Within transition-state theory on optB88-vdW//r2SCAN+rVV10 (no better than guessing on published processes), the initial uptake of HfI4 after the inhibitor aniline (100 Pa; a layer with a one-molecule gap in each cell wherever it stays) on clean W(110) vs. amorphous SiO2 with 4.1 OH/nm² (precursor at 10 Pa) (remark: r2SCAN+rVV10 missed its lab check on sticking probabilities; first steps on ideal surfaces, not a film's selectivity; one patch of a glass that a learned potential made; the reference surface relaxed to a lower form; the slab has a lower form; this approach missed its lab check on selectivity; uptake on W(110) may be too high) is found to have a log10 of the ratio of the uptake rate on W(110) to that on SiO2 at 150 °C of 0.0, a log10 of the ratio of the uptake rate on W(110) to that on SiO2 at 250 °C of 0.0 and a log10 of the ratio of the uptake rate on W(110) to that on SiO2 at 350 °C of 0.0.